VF3 (space group #167) was studied in PBEsol, where its calculated band gap equals 0.00 eV. Within HSE06@PBE, Zn4S2SeTe (space group #156) (uniaxial strain ε = +3% along [0001]) is found to have a calculated band gap of 0.99 eV.